Compound  Symmetry  Method  Result  expt.
LaZn5 intermetallic  P6/mmm, hexagonal  DFT (r2SCAN)  ρ_calc 7.23 g/cm3; formation energy with respect to competing phases 1 meV per atom; cohesive energy 2.22 eV/atom; electronic density of states at the Fermi level N(EF) 0.34 per eV per atom  -
BiInTa2O8  P-1  r²SCAN+rVV10  ρ_calc 8.93 g/cm3; formation energy with respect to competing phases 27 meV per atom; cohesive energy 6.28 eV/atom  -
ScTiN2 (scandium titanium nitride)  R-3m, rhombohedral  DFT (r2SCAN)  ρ_calc 4.88 g/cm3; formation energy with respect to competing phases -1 meV per atom; cohesive energy 6.63 eV/atom  -
Ti2Mo3 intermetallic  R-3m, rhombohedral  DFT (r2SCAN)  ρ_calc 8.08 g/cm3; formation energy with respect to competing phases 32 meV per atom; cohesive energy 5.34 eV/atom; electronic density of states at the Fermi level N(EF) 1.04 per eV per atom  -
YScSe3 (yttrium scandium selenide)  Pnma, orthorhombic  r²SCAN+rVV10  ρ_calc 5.14 g/cm3; formation energy with respect to competing phases 6 meV per atom; cohesive energy 5.41 eV/atom  -
MoTeSe  P-3m1, trigonal  r²SCAN+rVV10  ρ_calc 7.25 g/cm3; formation energy with respect to competing phases 29 meV per atom; cohesive energy 4.24 eV/atom  -
ordered VW0.5Mo0.5  Fm-3m, cubic  DFT (r2SCAN)  ρ_calc 11.04 g/cm3; formation energy with respect to competing phases 10 meV per atom; cohesive energy 5.84 eV/atom; electronic density of states at the Fermi level N(EF) 0.72 per eV per atom  -
Ca2WO5 (calcium tungsten oxide)  P2_1/c, monoclinic  r²SCAN+rVV10  ρ_calc 5.63 g/cm3; formation energy with respect to competing phases 35 meV per atom; cohesive energy 6.38 eV/atom  -
Heusler Ru2CrGe  -  DFT (r2SCAN)  ρ_calc 10.23 g/cm3; formation energy with respect to competing phases -165 meV per atom; cohesive energy 5.29 eV/atom  -
Ba2HfS4 (barium hafnium sulfide)  I4/mmm, tetragonal  r²SCAN+rVV10  ρ_calc 5.06 g/cm3; formation energy with respect to competing phases 1 meV per atom; cohesive energy 5.61 eV/atom  -
La2BiTe5 (lanthanum bismuth telluride)  Amm2, orthorhombic  r²SCAN+rVV10  ρ_calc 7.12 g/cm3; formation energy with respect to competing phases 90 meV per atom; cohesive energy 4.14 eV/atom; electronic density of states at the Fermi level N(EF) 0.23 per eV per atom  -
La11Sn10 intermetallic  I4/mmm, tetragonal  DFT (r2SCAN)  ρ_calc 6.55 g/cm3; formation energy with respect to competing phases 14 meV per atom; cohesive energy 4.52 eV/atom; electronic density of states at the Fermi level N(EF) 0.56 per eV per atom  -
W2O5 (tungsten oxide)  P2/m, monoclinic  r²SCAN+U  ρ_calc 7.89 g/cm3; formation energy with respect to competing phases 46 meV per atom; electronic density of states at the Fermi level N(EF) 0.13 per eV per atom  -
Hf2Ni intermetallic  I4/mcm, tetragonal  DFT (r2SCAN)  ρ_calc 12.98 g/cm3; formation energy with respect to competing phases 13 meV per atom; cohesive energy 6.11 eV/atom; electronic density of states at the Fermi level N(EF) 0.65 per eV per atom  -
CaNi(CO3)2  R-3, rhombohedral  r²SCAN+U  ρ_calc 3.45 g/cm3; formation energy with respect to competing phases 3 meV per atom  -
hawleyite (CdS)  -  DFT (r2SCAN)  ρ_calc 4.72 g/cm3; formation energy with respect to competing phases -414 meV per atom; cohesive energy 2.82 eV/atom  density = 4.82 g/cm³ (cubic); CdS (P63mc): cohesive energy = 538 kJ/mol (heats of formation)
W2OsB2 (tungsten osmium boride)  Pnnm, orthorhombic  DFT (r2SCAN)  ρ_calc 17.25 g/cm3; formation energy with respect to competing phases 35 meV per atom; cohesive energy 7.56 eV/atom; electronic density of states at the Fermi level N(EF) 0.48 per eV per atom  -
Al5As3S3  Pmm2, orthorhombic  r²SCAN+rVV10  ρ_calc 3.05 g/cm3; formation energy with respect to competing phases 35 meV per atom; cohesive energy 4.24 eV/atom  -
Y3Cu2 intermetallic  Cmmm, orthorhombic  r²SCAN+rVV10  ρ_calc 5.48 g/cm3; formation energy with respect to competing phases 37 meV per atom; cohesive energy 4.41 eV/atom; electronic density of states at the Fermi level N(EF) 0.81 per eV per atom  -
ZrTaSb (zirconium tantalum antimonide)  Pnma, orthorhombic  DFT (r2SCAN)  ρ_calc 10.48 g/cm3; formation energy with respect to competing phases 51 meV per atom; cohesive energy 5.90 eV/atom; electronic density of states at the Fermi level N(EF) 0.44 per eV per atom  -
Mg5VO6 (magnesium vanadium oxide)  C2/m, monoclinic  DFT (r2SCAN)  ρ_calc 3.94 g/cm3; formation energy with respect to competing phases 21 meV per atom; cohesive energy 5.36 eV/atom  -
Hf3GaC2 (hafnium gallium carbide)  P6_3/mmc, hexagonal  DFT (r2SCAN)  ρ_calc 11.61 g/cm3; formation energy with respect to competing phases -8 meV per atom; cohesive energy 7.15 eV/atom; electronic density of states at the Fermi level N(EF) 0.20 per eV per atom  -
ScAg2In4 intermetallic  P4/mmm, tetragonal  DFT (r2SCAN)  ρ_calc 7.74 g/cm3; formation energy with respect to competing phases 21 meV per atom; cohesive energy 3.00 eV/atom; electronic density of states at the Fermi level N(EF) 0.34 per eV per atom  -
Na5ReO6  C2/m  DFT (r2SCAN)  ρ_calc 4.65 g/cm3; formation energy with respect to competing phases -115 meV per atom; cohesive energy 4.41 eV/atom  -
SbAsSe3  Pnma, orthorhombic  r²SCAN+rVV10  ρ_calc 5.57 g/cm3; formation energy with respect to competing phases 13 meV per atom; cohesive energy 2.98 eV/atom  -
L12 Fe3Ge  -  DFT (r2SCAN)  ρ_calc 8.13 g/cm3; formation energy with respect to competing phases -18 meV per atom; cohesive energy 4.54 eV/atom; electronic density of states at the Fermi level N(EF) 0.35 per eV per atom  -
La3CuCl3 (lanthanum copper chloride)  I4_132, cubic  r²SCAN+rVV10  ρ_calc 4.80 g/cm3; formation energy with respect to competing phases 69 meV per atom; cohesive energy 4.62 eV/atom; electronic density of states at the Fermi level N(EF) 0.85 per eV per atom  -
ordered TiGa1.5Al0.5  Cmmm, orthorhombic  DFT (r2SCAN)  ρ_calc 5.96 g/cm3; formation energy with respect to competing phases 5 meV per atom; cohesive energy 4.06 eV/atom; electronic density of states at the Fermi level N(EF) 0.36 per eV per atom  -
BaH(OH)  Pnma, orthorhombic  DFT (r2SCAN)  ρ_calc 4.60 g/cm3; formation energy with respect to competing phases -15 meV per atom; cohesive energy 3.85 eV/atom  -
SrGaSn intermetallic  P6_3/mmc, hexagonal  rev-vdW-DF2  ρ_calc 5.41 g/cm3; formation energy with respect to competing phases -21 meV per atom; electronic density of states at the Fermi level N(EF) 0.15 per eV per atom  -
Sc2HfS4 (scandium hafnium sulfide)  Cmmm, orthorhombic  DFT (r2SCAN)  ρ_calc 4.77 g/cm3; formation energy with respect to competing phases 10 meV per atom; cohesive energy 5.80 eV/atom; electronic density of states at the Fermi level N(EF) 0.41 per eV per atom  -
La4GeTe3  I4/mmm, tetragonal  DFT (r2SCAN)  ρ_calc 6.25 g/cm3; formation energy with respect to competing phases 23 meV per atom; cohesive energy 4.99 eV/atom; electronic density of states at the Fermi level N(EF) 0.45 per eV per atom  -